First-principles data

5-layer WSe2 with AbA BcB AbA BaB AcA stacking, stacking notation starts at the bottom, capitals mark anions by rev-vdW-DF2 with spin-orbit coupling (remark: not checked against measurements) => Γ-point valence band edge referenced to the upper vacuum level -5.068 eV, projected weight of the highest-energy valence band state on layer 1 from the bottom 8 %, projected weight of the highest-energy valence band state on layer 2 from the bottom 36 %, projected weight of the highest-energy valence band state on layer 3 from the bottom 34 %, projected weight of the highest-energy valence band state on layer 4 from the bottom 18 %, projected weight of the highest-energy valence band state on layer 5 from the bottom 4 %
antiparallel bilayer of WS2 in AbA BaB stacking, stacking notation starts at the bottom, capitals mark anions by rev-vdW-DF2 with spin-orbit coupling (remark: not checked against measurements) => Γ-point valence band edge referenced to the upper vacuum level -5.559 eV, projected weight of the highest-energy valence band state on layer 1 from the bottom 50 %, projected weight of the highest-energy valence band state on layer 2 from the bottom 50 %, CBM energy at 0.53 of the distance from Γ to K, referenced to the top-surface vacuum level -4.228 eV, layer-resolved CBM weight (layer 1, numbered bottom to top) 50 %, layer-resolved CBM weight (layer 2, numbered bottom to top) 50 %
AbA-CaC-AbA heterostack of bilayer MoS2 beneath monolayer WS2, site order bottom to top, uppercase = anion, coherently strained layers by rev-vdW-DF2 with spin-orbit coupling (remark: not checked against measurements) => Γ-point valence band edge referenced to the upper vacuum level -5.555 eV, projected weight of the highest-energy valence band state on layer 1 from the bottom 16 %, projected weight of the highest-energy valence band state on layer 2 from the bottom 51 %, projected weight of the highest-energy valence band state on layer 3 from the bottom 33 %, CBM energy at 0.53 of the distance from Γ to K, referenced to the top-surface vacuum level -4.511 eV, layer-resolved CBM weight (layer 1, numbered bottom to top) 27 %
AbA BcB stacking state of parallel-aligned bilayer H-MoTe2, strain: +2% biaxial, stacking order: bottom → top, anions: uppercase by HSE06 on r2SCAN+rVV10 geometries (remark: not checked against measurements) => Γ-point valence band edge referenced to the upper vacuum level -5.131 eV, projected weight of the highest-energy valence band state on layer 1 from the bottom 47 %, projected weight of the highest-energy valence band state on layer 2 from the bottom 53 %, EC(K) − E_vac,top -4.036 eV, layer-resolved CBM weight (layer 1, numbered bottom to top) 100 %, layer-resolved CBM weight (layer 2, numbered bottom to top) 0.00 %
MoS2 (6 layers, stacked AbA BcB CaC AbA BcB CaC), stacking notation starts at the bottom, capitals mark anions by optB86b-vdW (remark: not checked against measurements) => valence band maximum with respect to the top-surface vacuum level -5.591 eV, CBM vs. vacuum (top surface) -4.718 eV
untwisted double-layer MoSe2 with staggered AbA BcB stacking order, strain: -1% biaxial, stacking order: bottom → top, anions: uppercase by DFT (LDA) (remark: not checked against measurements) => valence band maximum with respect to the top-surface vacuum level -5.426 eV, CBM vs. vacuum (top surface) -4.244 eV
single MoS2 sheet placed on a single polar sheet of CuInP2S6, 2×2 stacked on 1×1, lattice mismatch accommodated by straining the polar layer, polarized away from MoS2 with its Cu on the far side by r2SCAN+rVV10 (remark: not checked against measurements) => valence band maximum relative to the vacuum above (at Γ in the supercell's folded zone) -6.116 eV, projected weight of the highest-energy valence band state on layer 1 from the bottom 5 %, projected weight of the highest-energy valence band state on layer 2 from the bottom 95 %, conduction band minimum at the supercell Γ point relative to the vacuum level above -5.059 eV, layer-resolved CBM weight (layer 1, numbered bottom to top) 97 %, layer-resolved CBM weight (layer 2, numbered bottom to top) 3 %
stack of MoSe2, MoSe2 and WSe2 (bottom to top) in AbA BaB CbC stacking, site order bottom to top, uppercase = anion, coherently strained layers by rev-vdW-DF2 (remark: not checked against measurements) => valence band maximum with respect to the top-surface vacuum level -5.173 eV, CBM vs. vacuum (top surface) -4.137 eV
a bilayer of α-In2Se3 (fourfold side down) in AbBcA BaAcB stacking, sites lettered from the bottom, anions in capitals by rev-vdW-DF2 (remark: not checked against measurements; rough, as the gap is nearly or fully closed; a layer's own planes slip at some shifts, so it may keep its form only by symmetry) => valence band maximum with respect to the top-surface vacuum level -6.482 eV, CBM vs. vacuum (top surface) -6.520 eV
bilayer of α-In2Se3-type Ga2S3 (fourfold side down) in AbBcA CaAbC stacking, stacking notation starts at the bottom, capitals mark anions by optB86b-vdW (remark: not checked against measurements) => valence band maximum with respect to the top-surface vacuum level -6.928 eV, CBM vs. vacuum (top surface) -6.576 eV
5-layer stack of BN in Ab Bc Ab Ba Ab stacking, stacking notation starts at the bottom, capitals mark anions by optB86b-vdW (remark: not checked against measurements) => valence band maximum with respect to the top-surface vacuum level -6.004 eV, CBM vs. vacuum (top surface) -1.731 eV
bilayer of WSSe (Se-W-S from the bottom) on WSSe (S-W-Se from the bottom) in AbA CbC stacking, stacking notation starts at the bottom, capitals mark anions by optB86b-vdW (remark: not checked against measurements) => valence band maximum with respect to the top-surface vacuum level -5.886 eV, CBM vs. vacuum (top surface) -4.374 eV
SnS2 (top)/ZrS2 (bottom) bilayer with antiparallel alignment and AbC BaC stacking, site order bottom to top, uppercase = anion, coherently strained layers by r2SCAN+rVV10 (remark: not checked against measurements) => Γ-point valence band edge referenced to the upper vacuum level -6.816 eV, projected weight of the highest-energy valence band state on layer 1 from the bottom 100 %, projected weight of the highest-energy valence band state on layer 2 from the bottom 0.00 %, vacuum-aligned CBM at M (top-side vacuum reference) -5.396 eV, layer-resolved CBM weight (layer 1, numbered bottom to top) 77 %, layer-resolved CBM weight (layer 2, numbered bottom to top) 23 %
single-layer In2S3 with an α-In2Se3-type structure, with +2% biaxial strain applied, after relaxing an initially polar structure, 4-fold metal sites below 6-fold metal sites by HSE06 on r2SCAN+rVV10 geometries (remark: not checked against measurements) => Ev relative to the top-surface vacuum level (maximum at k = 0.35 × ΓM from Γ) -7.814 eV, conduction band minimum at Γ relative to the top vacuum level -5.841 eV
parallel bilayer of PtS2 on H-MoTe2 in AbA CaB stacking, site order bottom to top, uppercase = anion, coherently strained layers by DFT (LDA) (remark: not checked against measurements) => valence band maximum with respect to the top-surface vacuum level -5.425 eV, CBM vs. vacuum (top surface) -4.807 eV
PtS2 monolayer on a polar α-In2Se3 monolayer, 2×2 on √3×√3 R30°, polar layer lattice-matched by strain and polarized away from PtS2, contact on its octahedral side by rev-vdW-DF2 (remark: not checked against measurements) => valence band maximum with respect to the top-surface vacuum level -6.360 eV, CBM vs. vacuum (top surface) -5.776 eV
van der Waals stack of two oppositely oriented SnS2 monolayers in the AbC AcB arrangement, P⊥ = 8 GPa, sites bottom → top, anions uppercase by rev-vdW-DF2 with spin-orbit coupling (remark: not checked against measurements) => VBM relative to the vacuum level above (at 0.38 of the way from Γ to K) -6.469 eV, projected weight of the highest-energy valence band state on layer 1 from the bottom 52 %, projected weight of the highest-energy valence band state on layer 2 from the bottom 48 %, vacuum-aligned CBM at M (top-side vacuum reference) -5.447 eV, layer-resolved CBM weight (layer 1, numbered bottom to top) 24 %, layer-resolved CBM weight (layer 2, numbered bottom to top) 76 %
a parallel bilayer of PtSe2 in AbC BcA stacking, sites lettered from the bottom, anions in capitals by optB86b-vdW (remark: not checked against measurements) => valence band maximum with respect to the top-surface vacuum level -5.388 eV, CBM vs. vacuum (top surface) -4.698 eV
an antiparallel bilayer of HfSe2 in AbC AcB stacking, at -2% biaxial strain, sites lettered from the bottom, anions in capitals by rev-vdW-DF2 with spin-orbit coupling (remark: not checked against measurements; rough, as the gap is nearly or fully closed) => Γ-point valence band edge referenced to the upper vacuum level -5.213 eV, projected weight of the highest-energy valence band state on layer 1 from the bottom 52 %, projected weight of the highest-energy valence band state on layer 2 from the bottom 48 %, vacuum-aligned CBM at M (top-side vacuum reference) -5.223 eV, layer-resolved CBM weight (layer 1, numbered bottom to top) 1 %, layer-resolved CBM weight (layer 2, numbered bottom to top) 99 %
single-layer WSe2 stacked on polar single-layer Ga2Se3 with the α-In2Se3 structure, (2×2)/(√3×√3)R30° supercell, polar layer strained to match, polarization pointing toward WSe2 on its tetrahedral side by rev-vdW-DF2 (remark: not checked against measurements) => valence band maximum with respect to the top-surface vacuum level -5.116 eV, CBM vs. vacuum (top surface) -4.088 eV
bilayer InSe (parallel, AbbA BccB stacking), P⊥ = 1 GPa, sites bottom → top, anions uppercase by DFT (LDA) (remark: not checked against measurements) => valence band maximum with respect to the top-surface vacuum level -5.732 eV, CBM vs. vacuum (top surface) -4.728 eV
an antiparallel bilayer of HfS2 on ZrS2 in AbC BaC stacking, sites lettered from the bottom, anions in capitals, strained to a common lattice by rev-vdW-DF2 with spin-orbit coupling (remark: not checked against measurements) => Γ-point valence band edge referenced to the upper vacuum level -6.477 eV, projected weight of the highest-energy valence band state on layer 1 from the bottom 23 %, projected weight of the highest-energy valence band state on layer 2 from the bottom 77 %, vacuum-aligned CBM at M (top-side vacuum reference) -5.547 eV, layer-resolved CBM weight (layer 1, numbered bottom to top) 98 %, layer-resolved CBM weight (layer 2, numbered bottom to top) 2 %
a bilayer of MoSSe (Se-Mo-S from the bottom) on WSe2 in AbA BcB stacking, sites lettered from the bottom, anions in capitals, strained to a common lattice by HSE06 on r2SCAN+rVV10 geometries (remark: not checked against measurements) => Γ-point valence band edge referenced to the upper vacuum level -6.256 eV, projected weight of the highest-energy valence band state on layer 1 from the bottom 28 %, projected weight of the highest-energy valence band state on layer 2 from the bottom 72 %, EC(K) − E_vac,top -4.592 eV, layer-resolved CBM weight (layer 1, numbered bottom to top) 0.00 %, layer-resolved CBM weight (layer 2, numbered bottom to top) 100 %
1L-NbOI2 (NbOI2-type), relaxed from a polar initial structure by r2SCAN+rVV10 (remark: not checked against measurements) => valence band maximum relative to the vacuum above (at X) -5.535 eV, conduction band minimum at Γ relative to the top vacuum level -4.408 eV
a parallel bilayer of PtS2 on HfS2 in AbC BcA stacking, sites lettered from the bottom, anions in capitals, strained to a common lattice by DFT (LDA) (remark: not checked against measurements) => valence band maximum with respect to the top-surface vacuum level -6.319 eV, CBM vs. vacuum (top surface) -5.489 eV
stack of α-In2Se3-type Ga2Se3 (fourfold side up), α-In2Se3-type Ga2Se3 (fourfold side down) and α-In2Se3-type Ga2Se3 (fourfold side down) (bottom to top) in AcBbA BcCaB CaAbC stacking, stacking notation starts at the bottom, capitals mark anions by rev-vdW-DF2 (remark: not checked against measurements; rough, as the gap is nearly or fully closed) => valence band maximum with respect to the top-surface vacuum level -6.178 eV, CBM vs. vacuum (top surface) -6.213 eV
an SnS-type monolayer of GeSe, at +4% strain along the zigzag axis with the other axis held, relaxed from a polar start by DFT (r2SCAN) (remark: not checked against measurements) => valence band maximum with respect to the top-surface vacuum level -5.278 eV, CBM vs. vacuum (top surface) -3.407 eV